uncharged aqueous species [RuO2F2(H2O)2], geometry: octahedral, multiplicity: 3 / B3LYP-D4/C-PCM with 12 explicit outer waters / mean bond length from Ru to F: 1.970 Å / mean bond length from Ru to oxo: 1.708 Å / mean bond length from Ru to water: 2.127 Å / number of hydrogen bonds donated to the outer waters: 4 / number of hydrogen bonds accepted from the outer waters: 2
[RuF(OH)4(H2O)]⁻ anion in water, geometry: octahedral, multiplicity: 3 / B3LYP-D4/C-PCM with 12 explicit outer waters (remark: a structure keeps a stray imaginary mode) / mean bond length from Ru to F: 1.949 Å / mean bond length from Ru to hydroxide: 1.979 Å / mean bond length from Ru to water: 2.108 Å / number of hydrogen bonds donated to the outer waters: 6 / number of hydrogen bonds accepted from the outer waters: 8
[RuF3(H2O)3]⁻ anion in water, octahedral, S = 0 / B3LYP-D4/C-PCM with 12 explicit outer waters / mean bond length from Ru to F: 2.134 Å / mean bond length from Ru to water: 2.161 Å / number of hydrogen bonds donated to the outer waters: 6 / number of hydrogen bonds accepted from the outer waters: 9